First-principles data

The band of the antisymmetric Ge-H stretch of GeH2 bonded to Ge and Si (one mode per cell) at the reacting site after the step Ge2H6(g) → Ge2H5* + H* (at neighbouring atoms of two dimers in one row (bare Si and bare Si)) on bare Si(001)-2×1 (simulation cell of 2.4 nm²) was studied in r²SCAN+rVV10 (remark: the product may have lower forms), where its mean length of the stretching bonds equals 1.528 Å and its Cartesian force constant between the bond's two atoms (along the bond) equals 16.0 eV/Å².
NaCu4Sb2 (space group R-3m) (r2SCAN structure) was studied in PBEsol + Boltzmann transport with a constant mean free path (remark: not checked against measurements), where its transverse orbital magnetoresistance Δρ/ρ (averaged over three axes, with field times mean free path at 100 T nm) equals 2.1 %, its transverse orbital magnetoresistance Δρ/ρ (averaged over three axes, with field times mean free path at 1000 T nm) equals 60 %, its longitudinal orbital magnetoresistance Δρ/ρ (averaged over three axes, with field times mean free path at 100 T nm) equals 1.4 % and its longitudinal orbital magnetoresistance Δρ/ρ (averaged over three axes, with field times mean free path at 1000 T nm) equals 24 %.
Bromine replacing nitrogen (BrN) in aluminium nitride was studied in DD-RSH-CAM (remark: this charge state isn't settled), where its distance from the Br atom to its nearest neighbour, Al (charge +2) equals 2.34 Å, its displacement of the Br atom from the lattice site (charge +2) equals 0.11 Å, its distance from the Br atom to its nearest neighbour, Al (charge 0) equals 2.35 Å, its displacement of the Br atom from the lattice site (charge 0) equals 0.12 Å, its distance from the Br atom to its nearest neighbour, Al (charge -1) equals 2.36 Å and its displacement of the Br atom from the lattice site (charge -1) equals 0.08 Å.
the elementary step cyclo[CCH2CH2CHCHCHCH2CH]* → cyclo[CCCH2CH2CHCHCHCH2]* + H* on the Rh(211) surface was studied in r²SCAN+rVV10//rev-vdW-DF2 (remark: not checked against measurements; the slab's lower magnetic state isn't used), where its reaction energy (each species adsorbed separately) equals -0.76 eV.
Within PBEsol on HSE06 geometries, copper replacing titanium (CuTi) in tetragonal strontium titanium trioxide (charge -1, spin 1, about C1 symmetry, nucleus: Ti with 6 O at 1.87 to 2.04 Å, 3.85 Å from the atom with the most spin, mean of 3 alike) (remark: some of the distortion may be the host's own) is found to have a net spin on the atom (in its Voronoi cell) of 0.017 electrons.
Within r²SCAN+rVV10, Hf0.5Zr0.5O2 (polar orthorhombic, Pca2_1) co-doped with Y on 6.25% and Ce on 3.12% of cation sites, with charge-compensating vacancies on 1.56% of the O sublattice (fully relaxed at zero stress, one Zr15Hf14Y2CeO63 special quasirandom structure, uniform switching path that exchanges the polar and spacer layers) (remark: this method missed its lab check; real films switch at far lower fields) is found to have an intrinsic coercive field from the path's steepest slope (forward) of 10.6 MV/cm and an intrinsic coercive field from the path's steepest slope (backward) of 7.2 MV/cm.
Within ωB97M-V//r²SCAN+rVV10, the reaction La(CH3CN)* + 3 F* → La vacancy + LaF3(CH3CN)(g) at a top La atom (originally bonded to 9 F) on LaF3(0001) surface (cell area 1.33 nm²) (remark: not checked against measurements) is found to have a desorption energy of the etch product of 6.25 eV.
the dissociation Al(C2H5)2(acac)* → Al(C2H5)2* + acac* on the Al/Co-terminated CoAl(110) surface (acac: acetylacetonate) was studied in r²SCAN+rVV10//rev-vdW-DF2 (remark: this method puts whole depositions too far uphill; the program warned about an electronic state; the slab's lower magnetic state isn't used), where its reaction energy (each species adsorbed separately) equals 0.14 eV.
Within ωB97M-V//PBE0-D3(BJ), the gas-phase reaction Ti(C5Me5)(OMe)3 → Ti(C5Me5)H(OMe)2 + HCHO (remark: not checked against measurements) is found to have a reaction enthalpy at 298 K of 208.4 kJ/mol, a Gibbs energy of reaction at 298 K and 1 bar of 161 kJ/mol, a Gibbs energy of reaction at 500 K and 1 bar of 127 kJ/mol and a Gibbs energy of reaction at 700 K and 1 bar of 94 kJ/mol.
O-substituted wurtzite Al0.75Sc0.25N (anion-site fraction 6.25%) with compensating cation vacancies (cation-site fraction 2.08%) ((0001) film, equibiaxial strain -3%, one SQS realization, cell contents Al35Sc12N45O3) was studied in r²SCAN+rVV10, where its mean Born effective charge of Al (perpendicular to c) equals 2.59 e, its mean Born effective charge of Al (along c) equals 2.68 e, its mean Born effective charge of Sc (perpendicular to c) equals 3.05 e, its mean Born effective charge of Sc (along c) equals 3.19 e, its mean Born effective charge of N (perpendicular to c) equals -2.69 e and its mean Born effective charge of N (along c) equals -2.75 e.
The reaction La(hfac)* + 2 Cl* → La vacancy + LaCl2(hfac)(g) at a top La atom (originally bonded to 8 Cl) on LaCl3(10-10) (1.96 nm² cell) was studied in RPBE//r²SCAN+rVV10 (remark: not checked against measurements), where its desorption energy of the etch product equals 1.44 eV.
Within scalar-relativistic ωB97M-V, an isolated pair of neutral Li and Ar atoms (lowest electronic state found, head-on collision, by centre-of-mass energy) (remark: not checked against measurements) is found to have a distance of closest approach (at 1000 eV) of 0.2377 Å and a distance of closest approach (at 3000 eV) of 0.1243 Å.
3C-SiC (F-43m) containing 3.0×10²¹ cm⁻³ of substitutional Sb_C (6.25% of the C sublattice) (periodic neutral impurities, r2SCAN lattice of the undoped host, spin-orbit coupling neglected) was studied in LAK on r²SCAN geometries (remark: not checked against measurements), where its shift of the valence band edge on doping (aligned at the host's cores) equals 0.672 eV, its spectral weight kept by the valence band edge equals 54 %, its share of the valence band edge on Sb equals 30 %, its shift of the conduction band edge on doping (aligned at the host's cores) equals -0.336 eV, its spectral weight kept by the conduction band edge equals 96 % and its share of the conduction band edge on Sb equals 8.2 %.
The recoil ejection of Al from the surface of clean Al(100) surface (outermost Al atom (8 Al–Al bonds to the surface) given a recoil energy of 4.473 eV along the outward normal, 1.27 nm² cell, 0 K, single trajectory) was studied in r²SCAN molecular dynamics, where its rise of the Al (at 83.69 fs) equals 3.55 Å and its rise of the Al (at 105.64 fs) equals 4.08 Å.
Within r²SCAN+rVV10, a C atom (in a molecule with no bond to the surface; bonded to 2 H, N and C; one of 4 alike) of intact adsorbed Zr(NEtMe)4 on amorphous SiO2 with a surface Si-CH3 density of 4.1 nm⁻² (areal coverage of 0.69 per square nanometer) (remark: one small patch, and a learned potential made the glass) is found to have a bond length C-H of 1.10 Å, a bond length C-N of 1.45 Å, a bond length C-C of 1.53 Å and a height above the adsorbate-free surface's top heavy atom of 2.9 Å.
Within PBEsol, Heusler Ni2ZrGa (space group Fm-3m) (r2SCAN-relaxed structure) (remark: the lattice has imaginary phonons at 295 K in one or more functionals) is found to have a mean Fermi velocity of 3.57 ×10⁵ m/s.
EtSH adsorbed on bare wurtzite ZnO(10-10) (coverage 0.75 per nm², intact) was studied in rev-vdW-DF2//r²SCAN+rVV10 (remark: not checked against measurements; at best metastable, as a reacted form is lower in r2SCAN+rVV10), where its adsorption energy (negative if bound) equals -1.09 eV.
the aqueous-phase oxidation, with HO2⁻ as the oxidant, of the germanium–silicon bond in the Ge(OSiH3)2(SiH3)-SiH3 cluster used to model SiGe under its native oxide (1 M etchant, +3 explicit H2O, multi-step oxidation) was studied in r²SCAN-D4/SMD//B3LYP-D4 (remark: this method missed its lab check), where its Gibbs energy of the reactant complex relative to the separated reactants (25 °C) equals 16.8 kJ/mol, its Gibbs energy of the first transition state relative to the separated reactants (Si-O forms, 25 °C) equals 19.5 kJ/mol, its Gibbs energy of the first intermediate relative to the separated reactants (with the bond whole, 25 °C) equals -16.4 kJ/mol, its Gibbs energy of the second intermediate relative to the separated reactants (with the bond broken and nothing in its place, 25 °C) equals -22.5 kJ/mol, its Gibbs energy of the third transition state relative to the separated reactants (Ge-O forms, O-O breaks and H transfer, 25 °C) equals -19.1 kJ/mol and its Gibbs energy of the product complex relative to the separated reactants (25 °C) equals -457.1 kJ/mol.
Within ωB97M-V/SMD//B3LYP-D4, the third intermediate in the aqueous cleavage of the Si-O bond of Si(OPO(OH)2)(OSiH3)2-OSiH3 (a cluster model of SiO2) by H3PO4 (3 further explicit waters, etchant at 1 mol/L, associative path; at this point: adduct) is found to have a Si-O Wiberg bond order (bond to the leaving group) of 0.39, an intrinsic atomic orbital charge on the central Si of 1.88 e and an intrinsic atomic orbital charge on the leaving O of -0.84 e.
Within LAK on r²SCAN geometries, an In atom (neighbours O at 2.06, 2.10, 2.20, 2.20, 2.45 and 2.48 Å; nearest metal Ga at 3.01 Å; 5.13 Å from the defect) at an O vacancy (charge +1; the missing O was bonded to 1 In and 2 Ga; nearest metals Ga at 1.8 Å, In at 2.3 Å, Ga at 2.6 Å, Ga at 3.4 Å and Ga at 3.8 Å) in amorphous In-Ga-Zn-O (In:Ga:Zn = 2:3:1) (remark: not checked against measurements; a learned potential made the glass; the isotropic part lacks core polarization; this form is never the stable one in HSE06) is found to have an isotropic ¹¹⁵In hyperfine coupling of 59.0 MHz, a principal ¹¹⁵In hyperfine value (smallest in size) of 56.8 MHz, a principal ¹¹⁵In hyperfine value (middle in size) of 57.1 MHz and a principal ¹¹⁵In hyperfine value (largest in size) of 63.1 MHz.
Within r²SCAN with a full core hole, an O atom (of a hydroxyl; neighbours Zn at 1.94 Å (which has 4 O), In at 2.14 Å (6 O), Zn at 2.14 Å (5 O); H at 0.986 Å; 0.99 Å from the defect) at interstitial H (charge +1; as a hydroxyl; nearest metals In at 2.4 Å, Zn at 2.5 Å, Zn at 2.6 Å, In at 2.6 Å and Ga at 2.7 Å) in a-InGaZnO4 (remark: such values missed their lab check; a learned potential made the glass) is found to have a shift of the onset of the O K-edge absorption (relative to the same atom without the defect) of 2.49 eV and a shift of the centroid of the O K-edge absorption (relative to the same atom without the defect) of 1.06 eV.
Within r²SCAN ΔSCF on r²SCAN+rVV10 geometries, a surface O atom (bonded to Ru, and to Si of the adsorbate; 0.9 Å above the adsorbate-free surface's top heavy atom) beside reacted SiBr4 (split into Br2Si (on O and Ru) and 2 × Br (on Ru)) on (2×2)-O/Ru(0001) (0.25 ML, hcp hollow) (areal coverage of 0.99 per square nanometer) (remark: its lab check passed, but had no case like this; other products may be lower) is found to have a core-level O 1s binding energy (from the Fermi level, calibrated to one measured line) of 529.16 eV.
Within PBE0-D3(BJ), the gas-phase reaction Mo(EtCp)2H2 → Mo(EtCp)2H + H (remark: not checked against measurements) is found to have a bond dissociation enthalpy at 298 K of 268.4 kJ/mol and a reaction entropy at 298 K and 1 bar of 124 J/(mol K).
the intermediate in the aqueous cleavage of the Si-O bond of Si(OCH3)2(CH=CH2)-OCH3 by OH⁻ (3 further explicit waters, etchant at 1 mol/L, associative path; at this point: adduct) was studied in B3LYP-D4/C-PCM, where its Si-O distance (bond to the leaving group) equals 1.799 Å.